Computed values

| Formula | Space group | Theory | Remark | Result | measured |
|---|---|---|---|---|---|
| FeCo11 | P-3m1 | r2SCAN | - | heat of formation -0.01 eV per atom | - |
| Cs2Zr6Te9 | P-62m | rev-vdW-DF2 | - | calculated density 6.13 g/cm^3; E_hull (compound itself excluded from the hull) 91 meV/atom; Fermi-level density of states 1.04 per eV per atom | - |
| CoRuCu | P3m1 | r2SCAN | - | heat of formation 0.15 eV per atom | - |
| Ti4Co9Al3 | P4/mmm | r2SCAN | the magnetic order is undecided | net magnetic moment μ 0.55 Bohr magnetons per atom | - |
| (0001) NaTaTe2 surface | P6_3/mmc | r2SCAN | - | surface energy per unit area 0.52 J m-2 | - |
| AcWN3 | R3c | r2SCAN | - | net magnetic moment μ 0.00 Bohr magnetons per atom | - |
| perite PbBiO2Cl | - | r2SCAN | - | calculated density 8.13 g/cm^3; E_hull (compound itself excluded from the hull) -63 meV/atom; E_coh per atom 3.85 eV per atom | density = 8.16 g/cm³ (perite) |
| KNa2CaPd6B2 | P6/mmm | r2SCAN | - | mean atomic volume 18.1 A^3/atom | - |
| (110) Ni2Pt8Cu3Zn2Al surface | P4/mmm | r2SCAN | - | surface energy per unit area 1.95 J m-2 | - |
| WCoSi | Pnma | r2SCAN | - | bulk modulus K 274 GPa | - |
| Co2RuAl2Te | P4/nmm | r2SCAN | - | mean atomic volume 16.6 A^3/atom | - |
| GdZn3N16H32SeCl7 | Pm | HSE06 | - | theoretical electronic band gap 4.43 eV | - |